Relaxed structures from a DFT study of these cases:
- bis(acetylacetonato)dicarbonylruthenium adsorbed on a full inhibitor layer of butanethiol (bound by BuSH → C4H9S* + ½ H2; 5.6 per nm²) on bare TiN(100)
- the reaction Ru(acac)2(CO)2 → C12H13O6Ru* + H* (by C-H scission, with the H going to the surface's N; Ru(acac)2(CO)2 = bis(acetylacetonato)dicarbonylruthenium) at a full inhibitor layer of butanethiol (bound by BuSH → C4H9S* + ½ H2; 5.6 per nm²) on bare TiN(100)
- the reaction [C4H9S]* + Ru(acac)2(CO)2 → [C4H9S]Ru(acac)2(CO)* + CO (Ru(acac)2(CO)2 = bis(acetylacetonato)dicarbonylruthenium) at a full inhibitor layer of butanethiol (bound by BuSH → C4H9S* + ½ H2; 5.6 per nm²) on bare TiN(100)
- bis(acetylacetonato)dicarbonylruthenium adsorbed on a full inhibitor layer of butanethiol (bound by BuSH → C4H9S* + ½ H2; 5.6 per nm²), less one molecule per cell, on bare TiN(100)
- the reaction [C4H9S]* + Ru(acac)2(CO)2 → [C4H9S]Ru(acac)2(CO)* + CO (Ru(acac)2(CO)2 = bis(acetylacetonato)dicarbonylruthenium) at a full inhibitor layer of butanethiol (bound by BuSH → C4H9S* + ½ H2; 5.6 per nm²), less one molecule per cell, on bare TiN(100)
- the reaction Ru(acac)2(CO)2 → C12H13O6Ru* + H* (by C-H scission, with the H going to the surface's N; Ru(acac)2(CO)2 = bis(acetylacetonato)dicarbonylruthenium) at a full inhibitor layer of butanethiol (bound by BuSH → C4H9S* + ½ H2; 5.6 per nm²), less one molecule per cell, on bare TiN(100)

They can include metastable forms and reference structures, such as a clean host or a free molecule. Learned potentials proposed many of the starting structures, and made any amorphous part.

A slab (C52H104N80O6RuS10Ti80), relaxed in r2SCAN+rVV10 with the first 80 atoms held:
333
Lattice="13.3585 0 0 0 13.3585 0 0 0 35" pbc="T T F"
N 0 0 6
N 6.679 0 6
Ti 4.676 0.668 6
Ti 11.355 0.668 6
N 2.672 1.336 6
N 9.351 1.336 6
Ti 0.668 2.004 6
Ti 7.347 2.004 6
N 5.343 2.672 6
N 12.023 2.672 6
Ti 3.34 3.34 6
Ti 10.019 3.34 6
N 1.336 4.008 6
N 8.015 4.008 6
Ti 6.011 4.676 6
Ti 12.691 4.676 6
N 4.008 5.343 6
N 10.687 5.343 6
Ti 2.004 6.011 6
Ti 8.683 6.011 6
N 0 6.679 6
N 6.679 6.679 6
Ti 4.676 7.347 6
Ti 11.355 7.347 6
N 2.672 8.015 6
N 9.351 8.015 6
Ti 0.668 8.683 6
Ti 7.347 8.683 6
N 5.343 9.351 6
N 12.023 9.351 6
Ti 3.34 10.019 6
Ti 10.019 10.019 6
N 1.336 10.687 6
N 8.015 10.687 6
Ti 6.011 11.355 6
Ti 12.691 11.355 6
N 4.008 12.023 6
N 10.687 12.023 6
Ti 2.004 12.691 6
Ti 8.683 12.691 6
Ti 0 0 8.112
Ti 6.679 0 8.112
N 4.676 0.668 8.112
N 11.355 0.668 8.112
Ti 2.672 1.336 8.112
Ti 9.351 1.336 8.112
N 0.668 2.004 8.112
N 7.347 2.004 8.112
Ti 5.343 2.672 8.112
Ti 12.023 2.672 8.112
N 3.34 3.34 8.112
N 10.019 3.34 8.112
Ti 1.336 4.008 8.112
Ti 8.015 4.008 8.112
N 6.011 4.676 8.112
N 12.691 4.676 8.112
Ti 4.008 5.343 8.112
Ti 10.687 5.343 8.112
N 2.004 6.011 8.112
N 8.683 6.011 8.112
Ti 0 6.679 8.112
Ti 6.679 6.679 8.112
N 4.676 7.347 8.112
N 11.355 7.347 8.112
Ti 2.672 8.015 8.112
Ti 9.351 8.015 8.112
N 0.668 8.683 8.112
N 7.347 8.683 8.112
Ti 5.343 9.351 8.112
Ti 12.023 9.351 8.112
N 3.34 10.019 8.112
N 10.019 10.019 8.112
Ti 1.336 10.687 8.112
Ti 8.015 10.687 8.112
N 6.011 11.355 8.112
N 12.691 11.355 8.112
Ti 4.008 12.023 8.112
Ti 10.687 12.023 8.112
N 2.004 12.691 8.112
N 8.683 12.691 8.112
Ti 4.663 0.661 10.235
Ti 11.365 0.673 10.224
Ti 0.654 1.997 10.235
Ti 7.359 2.009 10.224
Ti 3.352 3.345 10.222
Ti 10.006 3.332 10.236
Ti 5.999 4.668 10.235
Ti 12.701 4.681 10.223
Ti 1.991 6.005 10.235
Ti 8.694 6.016 10.223
Ti 11.341 7.34 10.235
Ti 4.687 7.352 10.223
Ti 0.679 8.689 10.223
Ti 7.334 8.676 10.235
Ti 3.326 10.011 10.235
Ti 10.03 10.025 10.223
Ti 12.677 11.348 10.235
Ti 6.023 11.36 10.223
Ti 2.015 12.696 10.223
Ti 8.67 12.684 10.235
N 6.673 0.008 10.266
N 2.665 1.344 10.265
N 9.355 1.326 10.269
N 5.348 2.662 10.268
N 12.016 2.68 10.267
N 1.34 3.998 10.268
N 8.009 4.016 10.266
N 10.69 5.333 10.269
N 4.002 5.352 10.266
N 6.683 6.669 10.269
N 13.352 6.688 10.266
N 2.675 8.005 10.269
N 9.345 8.024 10.266
N 12.026 9.341 10.268
N 5.337 9.359 10.266
N 1.329 10.695 10.266
N 8.019 10.677 10.269
N 4.011 12.012 10.268
N 10.68 12.031 10.267
N 0.003 13.349 10.269
N 4.607 0.636 12.291
N 11.413 0.698 12.259
N 0.599 1.972 12.292
N 7.406 2.033 12.259
N 9.952 3.308 12.294
N 3.4 3.37 12.253
N 5.945 4.644 12.295
N 12.749 4.706 12.256
N 1.936 5.979 12.292
N 8.741 6.042 12.258
N 11.286 7.316 12.293
N 4.734 7.376 12.258
N 0.726 8.713 12.258
N 7.279 8.651 12.293
N 3.271 9.986 12.291
N 10.078 10.05 12.257
N 12.622 11.323 12.293
N 6.07 11.385 12.258
N 2.062 12.721 12.257
N 8.616 12.659 12.295
Ti 6.67 0.023 12.376
Ti 9.366 1.312 12.373
Ti 2.663 1.358 12.372
Ti 5.358 2.649 12.371
Ti 12.014 2.695 12.377
Ti 1.35 3.986 12.369
Ti 8.008 4.029 12.377
Ti 10.7 5.321 12.373
Ti 3.999 5.366 12.375
Ti 6.694 6.654 12.371
Ti 13.349 6.703 12.376
Ti 2.686 7.991 12.371
Ti 9.342 8.039 12.375
Ti 12.036 9.329 12.372
Ti 5.335 9.372 12.375
Ti 1.327 10.709 12.375
Ti 8.029 10.665 12.371
Ti 4.021 11.999 12.37
Ti 10.678 12.046 12.377
Ti 0.013 13.336 12.371
S 10.278 0.081 14.522
S 6.256 1.41 14.513
S 2.261 2.756 14.501
S 11.616 4.097 14.514
S 7.616 5.41 14.519
S 3.593 6.752 14.515
S 12.941 8.105 14.515
S 8.937 9.437 14.511
S 4.925 10.759 14.512
S 0.924 12.105 14.512
H 4.066 0.595 15.126
H 0.077 1.952 15.149
H 1.405 5.944 15.15
H 6.757 8.615 15.146
H 9.442 3.291 15.2
H 5.447 4.574 15.177
H 10.759 7.295 15.169
H 2.74 9.948 15.152
H 12.103 11.301 15.186
H 8.103 12.619 15.182
C 5.013 0.737 15.658
C 1.035 2.088 15.664
C 10.407 3.428 15.7
C 6.402 4.731 15.692
C 2.357 6.086 15.674
C 11.714 7.443 15.685
C 7.708 8.764 15.67
C 3.695 10.085 15.671
C 13.065 11.441 15.692
C 9.056 12.777 15.699
H 1.386 1.096 15.958
H 10.767 2.438 15.988
H 6.77 3.748 15.997
H 2.71 5.098 15.976
H 12.072 6.457 15.99
H 8.066 7.777 15.973
H 4.047 9.094 15.964
H 0.063 10.452 15.989
H 9.421 11.795 16.013
H 5.365 13.106 15.958
H 8.491 1.309 16.541
H 4.41 2.599 16.542
H 5.828 6.61 16.55
H 1.76 7.954 16.545
H 7.115 10.633 16.544
H 0.454 3.953 16.55
H 9.819 5.283 16.607
H 11.125 9.315 16.554
H 3.107 11.948 16.557
H 12.476 13.306 16.577
C 8.882 0.348 16.891
C 4.829 1.642 16.867
C 0.881 2.998 16.872
C 10.273 4.336 16.914
C 6.227 5.65 16.891
C 2.187 7.002 16.876
C 11.55 8.362 16.886
C 7.529 9.675 16.873
C 3.534 10.993 16.881
C 12.924 12.359 16.897
H 9.864 0.548 17.336
H 5.811 1.858 17.304
H 1.874 3.218 17.283
H 11.275 4.574 17.292
H 7.211 5.852 17.333
H 3.174 7.227 17.295
H 12.539 8.585 17.303
H 8.512 9.888 17.31
H 4.525 11.213 17.296
H 0.565 12.597 17.28
H 2.944 0.822 17.503
H 4.328 4.853 17.511
H 0.321 6.165 17.546
H 5.641 8.865 17.508
H 6.977 12.92 17.505
H 12.381 2.16 17.553
H 9.685 7.525 17.561
H 1.67 10.158 17.556
H 8.45 3.477 17.671
H 11.09 11.518 17.654
C 3.935 1.013 17.93
C 6.63 9.057 17.938
C 0.016 2.379 17.961
C 9.46 3.701 18.037
C 5.308 5.061 17.955
C 1.311 6.386 17.962
C 10.675 7.752 17.975
C 2.662 10.375 17.968
C 12.099 11.743 18.021
C 7.954 13.131 17.956
H 4.34 0.033 18.202
H 0.442 1.412 18.249
H 7.032 8.079 18.221
H 9.906 2.736 18.299
H 5.703 4.09 18.277
H 1.734 5.42 18.259
H 11.101 6.79 18.28
H 3.085 9.408 18.26
H 12.54 10.779 18.299
H 8.345 12.161 18.285
H 7.377 1.662 18.853
H 12.814 4.232 18.947
H 4.739 6.945 18.874
H 0.732 8.242 18.936
H 10.091 9.614 18.933
H 6.103 10.914 18.942
H 2.092 12.229 18.948
H 11.501 0.215 19.038
H 3.427 2.863 18.955
H 8.862 5.512 19.085
C 7.78 0.692 19.158
C 3.807 1.864 19.185
C 13.241 3.257 19.196
C 5.141 5.971 19.164
C 1.166 7.271 19.192
C 10.526 8.647 19.198
C 6.499 9.923 19.182
C 2.524 11.258 19.201
C 9.377 4.568 19.287
C 12.013 12.632 19.255
H 13.01 12.881 19.629
H 8.729 0.879 19.668
H 4.78 1.983 19.666
H 0.857 3.436 19.659
H 10.376 4.812 19.658
H 6.102 6.148 19.656
H 2.138 7.46 19.656
H 11.497 8.842 19.663
H 7.474 10.066 19.652
H 3.498 11.443 19.662
H 7.099 0.265 19.898
H 3.13 1.406 19.91
H 12.598 2.794 19.945
H 4.462 5.536 19.901
H 0.523 6.804 19.942
H 5.835 9.465 19.919
H 9.882 8.184 19.95
H 1.881 10.792 19.952
H 8.849 4.056 20.094
H 11.474 12.137 20.065
H 6.547 3.454 20.546
H 9.145 11.927 20.468
H 9.607 10.537 21.489
C 9.073 11.484 21.462
H 5.101 3.491 21.58
C 6.179 3.628 21.559
H 8.012 11.294 21.65
H 6.418 4.664 21.808
O 9.18 0.297 22.322
O 11.798 3.07 22.378
C 6.895 2.72 22.516
O 8.16 2.853 22.497
C 9.565 12.455 22.495
C 10.901 2.563 22.884
H 5.075 1.873 23.181
C 6.146 1.855 23.323
H 10.604 10.932 23.532
C 10.345 11.981 23.555
Ru 9.43 1.797 23.716
C 6.635 0.974 24.294
O 7.853 0.825 24.629
H 4.641 0.259 24.739
C 10.793 12.712 24.661
O 10.583 0.585 24.905
H 5.943 12.413 24.888
C 5.671 0.1 25.046
C 9.473 3.163 24.976
H 11.805 10.978 25.466
O 9.492 4.012 25.747
C 11.603 12.016 25.717
H 12.545 12.549 25.859
H 5.768 0.295 26.115
H 11.064 12.062 26.665

A slab (C52H104N80O6RuS10Ti80), relaxed in r2SCAN+rVV10 with the first 80 atoms held:
333
Lattice="13.3585 0 0 0 13.3585 0 0 0 35" pbc="T T F"
N 0 0 6
N 6.679 0 6
Ti 4.676 0.668 6
Ti 11.355 0.668 6
N 2.672 1.336 6
N 9.351 1.336 6
Ti 0.668 2.004 6
Ti 7.347 2.004 6
N 5.343 2.672 6
N 12.023 2.672 6
Ti 3.34 3.34 6
Ti 10.019 3.34 6
N 1.336 4.008 6
N 8.015 4.008 6
Ti 6.011 4.676 6
Ti 12.691 4.676 6
N 4.008 5.343 6
N 10.687 5.343 6
Ti 2.004 6.011 6
Ti 8.683 6.011 6
N 0 6.679 6
N 6.679 6.679 6
Ti 4.676 7.347 6
Ti 11.355 7.347 6
N 2.672 8.015 6
N 9.351 8.015 6
Ti 0.668 8.683 6
Ti 7.347 8.683 6
N 5.343 9.351 6
N 12.023 9.351 6
Ti 3.34 10.019 6
Ti 10.019 10.019 6
N 1.336 10.687 6
N 8.015 10.687 6
Ti 6.011 11.355 6
Ti 12.691 11.355 6
N 4.008 12.023 6
N 10.687 12.023 6
Ti 2.004 12.691 6
Ti 8.683 12.691 6
Ti 0 0 8.112
Ti 6.679 0 8.112
N 4.676 0.668 8.112
N 11.355 0.668 8.112
Ti 2.672 1.336 8.112
Ti 9.351 1.336 8.112
N 0.668 2.004 8.112
N 7.347 2.004 8.112
Ti 5.343 2.672 8.112
Ti 12.023 2.672 8.112
N 3.34 3.34 8.112
N 10.019 3.34 8.112
Ti 1.336 4.008 8.112
Ti 8.015 4.008 8.112
N 6.011 4.676 8.112
N 12.691 4.676 8.112
Ti 4.008 5.343 8.112
Ti 10.687 5.343 8.112
N 2.004 6.011 8.112
N 8.683 6.011 8.112
Ti 0 6.679 8.112
Ti 6.679 6.679 8.112
N 4.676 7.347 8.112
N 11.355 7.347 8.112
Ti 2.672 8.015 8.112
Ti 9.351 8.015 8.112
N 0.668 8.683 8.112
N 7.347 8.683 8.112
Ti 5.343 9.351 8.112
Ti 12.023 9.351 8.112
N 3.34 10.019 8.112
N 10.019 10.019 8.112
Ti 1.336 10.687 8.112
Ti 8.015 10.687 8.112
N 6.011 11.355 8.112
N 12.691 11.355 8.112
Ti 4.008 12.023 8.112
Ti 10.687 12.023 8.112
N 2.004 12.691 8.112
N 8.683 12.691 8.112
Ti 4.663 0.661 10.234
Ti 11.366 0.673 10.223
Ti 0.654 1.997 10.235
Ti 7.359 2.009 10.223
Ti 3.352 3.345 10.222
Ti 10.005 3.332 10.235
Ti 5.999 4.668 10.235
Ti 12.701 4.681 10.223
Ti 1.99 6.005 10.234
Ti 8.694 6.016 10.223
Ti 11.341 7.34 10.235
Ti 4.687 7.352 10.223
Ti 0.679 8.689 10.223
Ti 7.334 8.676 10.235
Ti 3.326 10.012 10.235
Ti 10.03 10.025 10.223
Ti 12.677 11.348 10.235
Ti 6.023 11.36 10.223
Ti 2.015 12.696 10.223
Ti 8.67 12.684 10.235
N 6.673 0.008 10.266
N 2.665 1.344 10.265
N 9.355 1.326 10.269
N 5.347 2.662 10.268
N 12.016 2.68 10.266
N 1.339 3.998 10.268
N 8.009 4.015 10.266
N 10.69 5.334 10.269
N 4.002 5.352 10.266
N 6.683 6.669 10.269
N 13.352 6.688 10.266
N 2.675 8.005 10.268
N 9.345 8.023 10.266
N 12.026 9.341 10.268
N 5.337 9.359 10.266
N 1.329 10.695 10.266
N 8.019 10.677 10.268
N 4.011 12.013 10.268
N 10.68 12.031 10.266
N 0.003 13.349 10.268
N 4.607 0.636 12.291
N 11.412 0.698 12.259
N 0.599 1.972 12.291
N 7.406 2.033 12.259
N 9.951 3.308 12.293
N 3.4 3.37 12.255
N 5.945 4.644 12.294
N 12.749 4.706 12.256
N 1.936 5.98 12.292
N 8.741 6.042 12.258
N 11.287 7.316 12.292
N 4.734 7.377 12.258
N 0.726 8.713 12.258
N 7.279 8.651 12.292
N 3.271 9.987 12.291
N 10.078 10.05 12.257
N 12.622 11.323 12.292
N 6.07 11.385 12.259
N 2.062 12.721 12.258
N 8.616 12.659 12.293
Ti 6.67 0.023 12.375
Ti 9.365 1.312 12.373
Ti 2.663 1.358 12.373
Ti 5.358 2.649 12.371
Ti 12.013 2.695 12.375
Ti 1.35 3.986 12.37
Ti 8.007 4.029 12.376
Ti 10.7 5.321 12.372
Ti 3.999 5.366 12.375
Ti 6.694 6.654 12.371
Ti 13.349 6.703 12.375
Ti 2.686 7.992 12.371
Ti 9.342 8.039 12.374
Ti 12.036 9.329 12.371
Ti 5.334 9.373 12.374
Ti 1.326 10.71 12.375
Ti 8.029 10.665 12.371
Ti 4.021 11.999 12.371
Ti 10.677 12.046 12.376
Ti 0.013 13.336 12.372
S 10.274 0.081 14.521
S 6.257 1.412 14.515
S 2.26 2.756 14.504
S 11.613 4.095 14.512
S 7.614 5.411 14.519
S 3.592 6.754 14.515
S 12.94 8.106 14.514
S 8.935 9.436 14.511
S 4.921 10.763 14.512
S 0.919 12.108 14.514
H 4.068 0.598 15.136
H 1.404 5.949 15.15
H 6.751 8.618 15.137
H 2.732 9.961 15.149
H 0.074 1.956 15.151
H 9.436 3.294 15.194
H 5.444 4.574 15.174
H 10.756 7.299 15.165
H 12.095 11.309 15.182
H 8.097 12.625 15.178
C 5.018 0.74 15.665
C 1.031 2.09 15.667
C 10.401 3.428 15.695
C 6.398 4.731 15.691
C 2.356 6.09 15.674
C 11.711 7.444 15.682
C 7.701 8.763 15.664
C 3.687 10.093 15.67
C 13.055 11.446 15.691
C 9.051 12.776 15.695
H 1.381 1.099 15.963
H 10.757 2.435 15.982
H 6.767 3.749 15.996
H 2.707 5.101 15.977
H 12.067 6.457 15.986
H 8.056 7.774 15.965
H 4.035 9.1 15.961
H 0.05 10.456 15.987
H 9.411 11.791 16.003
H 5.37 13.109 15.964
H 4.421 2.604 16.547
H 0.458 3.96 16.548
H 5.825 6.611 16.547
H 1.76 7.958 16.545
H 7.113 10.632 16.541
H 8.486 1.302 16.55
H 9.818 5.284 16.603
H 11.13 9.319 16.553
H 3.107 11.957 16.557
H 12.479 13.316 16.574
C 8.882 0.341 16.892
C 4.837 1.645 16.873
C 0.877 3.003 16.874
C 10.271 4.335 16.909
C 6.223 5.65 16.889
C 2.186 7.006 16.876
C 11.546 8.362 16.885
C 7.52 9.671 16.87
C 3.527 11 16.88
C 12.912 12.363 16.896
H 9.867 0.541 17.332
H 5.819 1.858 17.311
H 1.869 3.216 17.29
H 11.274 4.571 17.284
H 7.206 5.852 17.333
H 3.174 7.23 17.295
H 12.535 8.577 17.308
H 8.502 9.877 17.313
H 4.518 11.213 17.299
H 0.551 12.588 17.292
H 2.949 0.83 17.505
H 12.366 2.181 17.545
H 4.322 4.856 17.507
H 0.319 6.174 17.545
H 9.671 7.539 17.543
H 5.624 8.868 17.49
H 1.655 10.177 17.548
H 6.983 12.905 17.517
H 11.059 11.543 17.625
H 8.446 3.488 17.677
C 3.939 1.021 17.935
C 6.612 9.053 17.926
C 0 2.392 17.959
C 9.46 3.704 18.036
C 5.303 5.062 17.952
C 1.31 6.391 17.961
C 10.66 7.753 17.965
C 2.649 10.384 17.963
C 12.065 11.754 18.008
C 7.964 13.116 17.961
H 4.341 0.041 18.212
H 7.007 8.071 18.206
H 0.416 1.422 18.252
H 9.902 2.735 18.293
H 5.696 4.091 18.274
H 1.731 5.423 18.255
H 11.074 6.786 18.266
H 3.063 9.413 18.252
H 12.489 10.784 18.29
H 8.359 12.145 18.283
H 7.401 1.645 18.867
H 12.816 4.256 18.935
H 4.731 6.945 18.872
H 0.735 8.245 18.941
H 10.093 9.617 18.932
H 6.096 10.908 18.937
H 2.093 12.24 18.95
H 11.495 0.24 19.015
H 3.426 2.874 18.952
H 8.877 5.516 19.09
C 7.797 0.671 19.168
C 3.804 1.876 19.187
C 13.225 3.275 19.191
C 5.136 5.972 19.162
C 1.168 7.274 19.194
C 10.513 8.641 19.193
C 6.479 9.912 19.174
C 2.515 11.263 19.2
C 11.972 12.642 19.243
C 9.394 4.572 19.286
H 10.399 4.816 19.642
H 12.965 12.858 19.645
H 8.748 0.849 19.677
H 4.774 1.997 19.675
H 0.839 3.44 19.663
H 6.097 6.152 19.652
H 2.141 7.46 19.656
H 11.482 8.819 19.668
H 7.453 10.042 19.652
H 3.49 11.437 19.664
H 7.114 0.245 19.908
H 3.121 1.42 19.909
H 12.569 2.823 19.936
H 4.46 5.535 19.9
H 0.527 6.805 19.944
H 9.855 8.181 19.936
H 5.805 9.457 19.904
H 1.867 10.8 19.947
H 11.395 12.161 20.036
H 8.878 4.06 20.1
H 6.613 3.356 20.496
H 9.095 11.827 20.515
C 6.309 3.636 21.507
H 9.526 10.426 21.535
C 9.005 11.381 21.506
H 5.224 3.603 21.575
H 6.655 4.657 21.67
H 7.94 11.204 21.68
O 9.148 0.191 22.364
O 11.944 2.741 22.421
C 6.973 2.726 22.499
O 8.245 2.797 22.487
C 9.499 12.341 22.548
C 10.986 2.343 22.912
H 5.108 1.995 23.174
C 6.176 1.923 23.323
H 10.474 10.794 23.612
C 10.246 11.85 23.624
Ru 9.454 1.702 23.736
C 6.615 1.04 24.317
O 7.822 0.832 24.657
C 10.697 12.575 24.733
H 4.583 0.447 24.772
O 10.53 0.457 24.962
C 9.562 3.085 24.97
H 5.818 12.537 24.962
C 5.603 0.242 25.088
H 11.612 10.809 25.585
O 9.625 3.941 25.73
C 11.461 11.861 25.812
H 12.428 12.348 25.951
H 5.708 0.463 26.152
H 10.917 11.955 26.753
